Simulation summary

Crystal & Symmetry & Method & Energy relative to the Pca21 structure [meV/atom] \\
\hline
cubic HfO2 & Fm-3m, No. 225 & PBE & 55.66 \\